DFT results

According to rev-vdW-DF2, Ru(tmm)(CO)<sub>3</sub>(ads) → Ru(CO)<sub>3</sub>(ads) + tmm(ads) on H-precovered (11.8 per nm²) Ru(10-15) (1.69 nm² cell, tmm: trimethylenemethane) (remark: this method missed its lab check on clean surfaces' barriers; the clean surface's value is doubtful) has a change in transition-state energy from the clean surface, with both energies relative to the gas of 1.85 eV.

At the r²SCAN+rVV10//rev-vdW-DF2 level, SiH(CH<sub>3</sub>)<sub>3</sub>* → SiH(CH<sub>3</sub>)<sub>2</sub>* + CH<sub>3</sub>* on (CH<sub>3</sub>)<sub>3</sub>CN/Mo(110) ((CH<sub>3</sub>)<sub>3</sub>CN precoverage = 2.9 nm⁻²) (slab cell with a surface area of 1.75 nm²) (remark: the same calculation in rev-vdW-DF2 missed its lab check on clean surfaces' barriers; only an estimate, as no saddle converged; the clean surface's cell may differ in width) shows a change in transition-state energy from the clean surface, with both energies relative to the gas of 0.29 eV.